First-principles data

crystal, case, theory, remark, result
a bilayer of GaSe-type Ga2SSe (Se-Ga-Ga-S from the bottom) on H-MoTe2 sliding from AbA BccB to AbA CaaC stacking, "sites lettered from the bottom, anions in capitals, strained to a common lattice", r2SCAN+rVV10, not checked against measurements; the shear stress is rough, peak interlayer shear stress (out of AbA BccB stacking) 354 MPa
amorphous ternary oxide containing indium and gallium in a mole ratio of 1 to 5, "Ga atom (neighbours O at 1.82, 1.88, 1.88 and 1.88 Å; nearest metal Ga at 3.02 Å; 4.72 Å from the defect) at an O vacancy holding one H (charge 0; as H on metal; the missing O was bonded to 1 In and 2 Ga; nearest metals Ga at 1.9 Å, In at 2.1 Å, Ga at 2.1 Å, Ga at 3.1 Å and Ga at 3.6 Å)", HSE06 on r2SCAN geometries, a learned potential made the glass; this form is never the stable one in HSE06, spin-up minus spin-down s-electron count in the atomic PAW sphere 0.006 electrons; l = 1 projected spin population in the atom's PAW augmentation sphere 0.006 electrons; d-orbital spin population in the atom's PAW sphere 0.002 electrons
"asymmetric Σ33 CSL boundary in bcc Mo with interstitial C, planes (-2 -13 5)/(-3 -3 2), misorientation 33.6°", "site no. 3 of 76 in order of increasing energy from a machine-learning potential, 0.72 solutes per nm²", PBEsol + Landauer transport, the same calculation in r2SCAN missed its lab check on pure metals' clean boundaries, "impurity-induced excess boundary resistance (resistance × area) 0.045 fΩ m²; ASR (area-specific resistance) 0.858 fΩ m²; average electron reflection coefficient, incident from the (-2 -13 5) grain 52.3 %; average electron reflection coefficient, incident from the (-3 -3 2) grain 51.5 %; area-normalized Landauer conductance 0.6041 ×10¹⁵ S/m²"
splitting of chemisorbed CH3C(CH2)CH3 into adsorbed CH3C(CH2)CH2 and a hydrogen adatom on Si-terminated MoSi2(112) with the tetragonal structure, -, RPBE//rev-vdW-DF2, -, energy barrier for the surface reaction from the adsorbed initial state 0.53 eV; TS energy vs. gas-phase reactant 0.30 eV